First-principles data

Pd3S4 (Fd-3m); r2SCAN meta-GGA; RMS Fermi velocity v_F,rms: 2.99 10⁵ m/s; intraband plasma frequency for a-axis polarisation: 1.89 eV; plasma energy along the b direction: 1.89 eV; plasma frequency along the c axis: 1.89 eV
VWNi6 (Pmm2); r2SCAN meta-GGA; RMS Fermi velocity v_F,rms: 2.61 10⁵ m/s; intraband plasma frequency for a-axis polarisation: 3.01 eV; plasma energy along the b direction: 4.07 eV; plasma frequency along the c axis: 2.39 eV
B2 ScAl; r2SCAN meta-GGA; RMS Fermi velocity v_F,rms: 5.25 10⁵ m/s; intraband plasma frequency for a-axis polarisation: 3.67 eV; plasma energy along the b direction: 3.67 eV; plasma frequency along the c axis: 3.67 eV
Sc3OsC4 (#71); r2SCAN meta-GGA; RMS Fermi velocity v_F,rms: 4.47 10⁵ m/s; intraband plasma frequency for a-axis polarisation: 2.81 eV; plasma energy along the b direction: 5.11 eV; plasma frequency along the c axis: 1.93 eV
TaV3 (#225); r2SCAN meta-GGA; RMS Fermi velocity v_F,rms: 2.70 10⁵ m/s; intraband plasma frequency for a-axis polarisation: 3.76 eV; plasma energy along the b direction: 3.76 eV; plasma frequency along the c axis: 3.76 eV
CuAl2-type Ta2Ni (#140); r2SCAN meta-GGA; RMS Fermi velocity v_F,rms: 3.30 10⁵ m/s; intraband plasma frequency for a-axis polarisation: 3.66 eV; plasma energy along the b direction: 3.66 eV; plasma frequency along the c axis: 4.40 eV
MoZn3 (#221); r2SCAN meta-GGA; RMS Fermi velocity v_F,rms: 6.19 10⁵ m/s; intraband plasma frequency for a-axis polarisation: 4.02 eV; plasma energy along the b direction: 4.02 eV; plasma frequency along the c axis: 4.02 eV
CaNb2Ru3 (P4/mmm); r2SCAN meta-GGA; RMS Fermi velocity v_F,rms: 3.34 10⁵ m/s; intraband plasma frequency for a-axis polarisation: 2.29 eV; plasma energy along the b direction: 2.29 eV; plasma frequency along the c axis: 2.43 eV
cubic Ti3Sb; r2SCAN meta-GGA; RMS Fermi velocity v_F,rms: 3.18 10⁵ m/s; intraband plasma frequency for a-axis polarisation: 2.90 eV; plasma energy along the b direction: 2.90 eV; plasma frequency along the c axis: 2.90 eV
beta-ZrPt; r2SCAN meta-GGA; RMS Fermi velocity v_F,rms: 6.07 10⁵ m/s; intraband plasma frequency for a-axis polarisation: 6.93 eV; plasma energy along the b direction: 6.93 eV; plasma frequency along the c axis: 6.93 eV
Ca2Ni2In (#65); r2SCAN meta-GGA; RMS Fermi velocity v_F,rms: 5.06 10⁵ m/s; intraband plasma frequency for a-axis polarisation: 4.37 eV; plasma energy along the b direction: 4.52 eV; plasma frequency along the c axis: 4.49 eV
Ba4O3 (#166); r2SCAN meta-GGA; RMS Fermi velocity v_F,rms: 3.68 10⁵ m/s; intraband plasma frequency for a-axis polarisation: 2.66 eV; plasma energy along the b direction: 2.66 eV; plasma frequency along the c axis: 1.66 eV; r2SCAN mean in-plane plasma frequency ω_p,∥: 2.66 eV
ZrCu3 (#59); r2SCAN meta-GGA; RMS Fermi velocity v_F,rms: 3.96 10⁵ m/s; intraband plasma frequency for a-axis polarisation: 3.40 eV; plasma energy along the b direction: 4.81 eV; plasma frequency along the c axis: 3.99 eV
RuPt3 (P4/mmm); r2SCAN meta-GGA; RMS Fermi velocity v_F,rms: 4.87 10⁵ m/s; intraband plasma frequency for a-axis polarisation: 7.42 eV; plasma energy along the b direction: 7.42 eV; plasma frequency along the c axis: 5.89 eV
Cu3In (P63/mmc); r2SCAN meta-GGA; RMS Fermi velocity v_F,rms: 10.58 10⁵ m/s; intraband plasma frequency for a-axis polarisation: 7.96 eV; plasma energy along the b direction: 7.96 eV; plasma frequency along the c axis: 8.36 eV
SrNi3Ge2 (P63/mmc); r2SCAN meta-GGA; RMS Fermi velocity v_F,rms: 5.86 10⁵ m/s; intraband plasma frequency for a-axis polarisation: 5.89 eV; plasma energy along the b direction: 5.89 eV; plasma frequency along the c axis: 1.16 eV
LiSb2Te4 (#166); r2SCAN meta-GGA; RMS Fermi velocity v_F,rms: 5.47 10⁵ m/s; intraband plasma frequency for a-axis polarisation: 3.43 eV; plasma energy along the b direction: 3.43 eV; plasma frequency along the c axis: 2.84 eV; r2SCAN mean in-plane plasma frequency ω_p,∥: 3.43 eV
PbNb5Se8 (#12); r2SCAN meta-GGA; RMS Fermi velocity v_F,rms: 2.85 10⁵ m/s; intraband plasma frequency for a-axis polarisation: 1.16 eV; plasma energy along the b direction: 2.67 eV; plasma frequency along the c axis: 1.06 eV
MoN (P63/mmc); r2SCAN meta-GGA; RMS Fermi velocity v_F,rms: 7.29 10⁵ m/s; intraband plasma frequency for a-axis polarisation: 8.06 eV; plasma energy along the b direction: 8.06 eV; plasma frequency along the c axis: 3.40 eV
Ta2Rh3Ge (#194); r2SCAN meta-GGA; RMS Fermi velocity v_F,rms: 3.32 10⁵ m/s; intraband plasma frequency for a-axis polarisation: 3.26 eV; plasma energy along the b direction: 3.26 eV; plasma frequency along the c axis: 3.70 eV
CaCuP (#194); r2SCAN meta-GGA; RMS Fermi velocity v_F,rms: 2.40 10⁵ m/s; intraband plasma frequency for a-axis polarisation: 0.59 eV; plasma energy along the b direction: 0.59 eV; plasma frequency along the c axis: 0.32 eV
Sc3C (#166); r2SCAN meta-GGA; RMS Fermi velocity v_F,rms: 2.09 10⁵ m/s
SbTe2 (#164); r2SCAN meta-GGA; RMS Fermi velocity v_F,rms: 10.58 10⁵ m/s; intraband plasma frequency for a-axis polarisation: 6.94 eV; plasma energy along the b direction: 6.94 eV; plasma frequency along the c axis: 8.13 eV; r2SCAN mean in-plane plasma frequency ω_p,∥: 6.94 eV
Mg4AuSn (#62); r2SCAN meta-GGA; RMS Fermi velocity v_F,rms: 7.12 10⁵ m/s; intraband plasma frequency for a-axis polarisation: 3.77 eV; plasma energy along the b direction: 5.90 eV; plasma frequency along the c axis: 3.99 eV
Y4PdCd (#216); r2SCAN meta-GGA; RMS Fermi velocity v_F,rms: 1.50 10⁵ m/s; intraband plasma frequency for a-axis polarisation: 1.44 eV; plasma energy along the b direction: 1.44 eV; plasma frequency along the c axis: 1.44 eV
SrPd2Al (#59); r2SCAN meta-GGA; RMS Fermi velocity v_F,rms: 7.39 10⁵ m/s; intraband plasma frequency for a-axis polarisation: 5.58 eV; plasma energy along the b direction: 5.12 eV; plasma frequency along the c axis: 2.24 eV
Nb2InC MAX phase (P63/mmc); r2SCAN meta-GGA; RMS Fermi velocity v_F,rms: 4.99 10⁵ m/s; intraband plasma frequency for a-axis polarisation: 4.66 eV; plasma energy along the b direction: 4.66 eV; plasma frequency along the c axis: 3.04 eV
Li3Sr3Ag (#44); r2SCAN meta-GGA; RMS Fermi velocity v_F,rms: 4.94 10⁵ m/s; intraband plasma frequency for a-axis polarisation: 3.13 eV; plasma energy along the b direction: 3.71 eV; plasma frequency along the c axis: 3.31 eV
D019 YAl3 (#194); r2SCAN meta-GGA; RMS Fermi velocity v_F,rms: 6.74 10⁵ m/s; intraband plasma frequency for a-axis polarisation: 3.54 eV; plasma energy along the b direction: 3.54 eV; plasma frequency along the c axis: 5.78 eV
Rh4SnSb (#63); r2SCAN meta-GGA; RMS Fermi velocity v_F,rms: 2.81 10⁵ m/s; intraband plasma frequency for a-axis polarisation: 3.09 eV; plasma energy along the b direction: 2.27 eV; plasma frequency along the c axis: 3.66 eV
TiGaAl2 (#139); r2SCAN meta-GGA; RMS Fermi velocity v_F,rms: 5.96 10⁵ m/s; intraband plasma frequency for a-axis polarisation: 4.82 eV; plasma energy along the b direction: 4.82 eV; plasma frequency along the c axis: 4.20 eV
Mg2Ni2Ge (#71); r2SCAN meta-GGA; RMS Fermi velocity v_F,rms: 7.29 10⁵ m/s; intraband plasma frequency for a-axis polarisation: 8.02 eV; plasma energy along the b direction: 3.83 eV; plasma frequency along the c axis: 3.25 eV